Computed values

## 6H-ZnS (P63mc)
r2SCAN+D3(BJ) results
lowest q = 0 optical phonon frequency ν_opt (minus sign if imaginary): 42.82 cm⁻¹
mean electronic dielectric constant ε∞: 5.423
polarization-averaged long-wavelength refractive index: 2.329
optical anisotropy Δn (ne − no): 0.009
measured: ZnS (phase not stated): refractive index 2.37 (bulk value); ZnS (wurtzite, P63mc): size of the birefringence 0.004 (single crystal, at 1400 nm); ZnS (zincblende, F-43m): electronic permittivity 5.14

## MoNb (No. 65)
PET-OMat-S (machine-learned potential) results
lowest q = 0 optical phonon frequency ν_opt (minus sign if imaginary): 181.2 cm⁻¹

## CdZnSSe (R3m)
LDA results
lowest q = 0 optical phonon frequency ν_opt (minus sign if imaginary): 48.21 cm⁻¹

## L12 Cu₃Pd
PBEsol results
lowest q = 0 optical phonon frequency ν_opt (minus sign if imaginary): 152.6 cm⁻¹

## Sc₂MgGeO₆ (No. 14), at p = 10 GPa
r²SCAN results
lowest q = 0 optical phonon frequency ν_opt (minus sign if imaginary): 118.2 cm⁻¹
mean electronic dielectric constant ε∞: 4.215
polarization-averaged long-wavelength refractive index: 2.053

## CuIrW₂ (No. 25)
PET-OMat-S (machine-learned potential) results
lowest q = 0 optical phonon frequency ν_opt (minus sign if imaginary): 79.38 cm⁻¹

## SbB₂N₃ (No. 167)
rev-vdW-DF2 results
lowest q = 0 optical phonon frequency ν_opt (minus sign if imaginary): -225.1 cm⁻¹

## GaAgK₂F₆ (No. 225), lattice fixed to that of K₂AgInF₆
PBEsol results
lowest q = 0 optical phonon frequency ν_opt (minus sign if imaginary): -61.10 cm⁻¹

## InP (indium phosphide), (001) biaxial strain, ε = +2%
PBEsol results
lowest q = 0 optical phonon frequency ν_opt (minus sign if imaginary): 288.4 cm⁻¹

## KCuTiN2 (P-4m2), -0.5% biaxial strain in the (001) plane
LDA results
lowest q = 0 optical phonon frequency ν_opt (minus sign if imaginary): 102.3 cm⁻¹

## HfSiC₂ (No. 160)
PBEsol results
lowest q = 0 optical phonon frequency ν_opt (minus sign if imaginary): 123.9 cm⁻¹

## Na₂PO₈Br (No. 143)
SevenNet-0 (machine-learned potential) results
lowest q = 0 optical phonon frequency ν_opt (minus sign if imaginary): -58.17 cm⁻¹

## InGaSe2 (P4/mmm)
PET-OMAD-S (machine-learned potential) results
lowest q = 0 optical phonon frequency ν_opt (minus sign if imaginary): 42.87 cm⁻¹

## cinnabar mercury telluride
LDA results
lowest q = 0 optical phonon frequency ν_opt (minus sign if imaginary): 25.51 cm⁻¹

## Bi (bismuth) (No. 129), at p = 4.5 GPa
PBE results
lowest q = 0 optical phonon frequency ν_opt (minus sign if imaginary): 46.19 cm⁻¹

## Ti₂N₂S (No. 36)
SevenNet-l3i5+D3(BJ) (machine-learned potential) results
lowest q = 0 optical phonon frequency ν_opt (minus sign if imaginary): 73.22 cm⁻¹

## MoTiN₂ (No. 194), at p = 12 GPa
PBEsol results
lowest q = 0 optical phonon frequency ν_opt (minus sign if imaginary): 141.1 cm⁻¹

## hcp erbium
MACE-MPA-0 (machine-learned potential) results
remark: not the ground state
lowest q = 0 optical phonon frequency ν_opt (minus sign if imaginary): 61.95 cm⁻¹

## CuLiF₂ (No. 123)
PBEsol results
remark: doubtful: it relaxed to a cell whose proportions differ from the given one's by over 8%
lowest q = 0 optical phonon frequency ν_opt (minus sign if imaginary): -80.40 cm⁻¹

## CrV4TaO12 (Cmmm)
PET-OMat-S (machine-learned potential) results
lowest q = 0 optical phonon frequency ν_opt (minus sign if imaginary): -25.13 cm⁻¹

## HfNiGe (P4/nmm)
MACE-MPA-0 (machine-learned potential) results
lowest q = 0 optical phonon frequency ν_opt (minus sign if imaginary): 77.87 cm⁻¹

## ScYSi₂O₇ (No. 5)
PBEsol results
lowest q = 0 optical phonon frequency ν_opt (minus sign if imaginary): 124.8 cm⁻¹
mean electronic dielectric constant ε∞: 3.464
polarization-averaged long-wavelength refractive index: 1.861

## perovskite barium stannate
PBE results
lowest q = 0 optical phonon frequency ν_opt (minus sign if imaginary): 119.7 cm⁻¹

## Al4PAs3 (P-43m), -2% uniaxial strain along [001]
PBEsol results
lowest q = 0 optical phonon frequency ν_opt (minus sign if imaginary): 92.27 cm⁻¹

## MoW₂Si₆ (No. 21), (100) biaxial strain, ε = +1%
PBEsol results
lowest q = 0 optical phonon frequency ν_opt (minus sign if imaginary): 151.7 cm⁻¹

## CoSc₂SiP₄ (No. 187)
PET-OMat-S (machine-learned potential) results
lowest q = 0 optical phonon frequency ν_opt (minus sign if imaginary): -152.1 cm⁻¹

## ZnSnO₃ (zinc metastannate) (No. 155)
SevenNet-0 (machine-learned potential) results
lowest q = 0 optical phonon frequency ν_opt (minus sign if imaginary): 80.33 cm⁻¹

## Cu₂LaBaO₆ (No. 123)
PBE results
lowest q = 0 optical phonon frequency ν_opt (minus sign if imaginary): 81.60 cm⁻¹

## GaInPSb (No. 156), (0001) biaxial strain, ε = +1%
PBE results
lowest q = 0 optical phonon frequency ν_opt (minus sign if imaginary): 40.59 cm⁻¹

## VFeLa₂S₆ (No. 225)
MACE-MPA-0 (machine-learned potential) results
lowest q = 0 optical phonon frequency ν_opt (minus sign if imaginary): -166.0 cm⁻¹

## ZrTiO₄ (zirconium titanate) (No. 119), +1% uniaxial strain parallel to [110]
SevenNet-l3i5 (machine-learned potential) results
lowest q = 0 optical phonon frequency ν_opt (minus sign if imaginary): -172.7 cm⁻¹

## AlGaP₂ (No. 156), -1.5% uniaxial strain parallel to [0001]
LDA results
lowest q = 0 optical phonon frequency ν_opt (minus sign if imaginary): 82.94 cm⁻¹
mean electronic dielectric constant ε∞: 9.439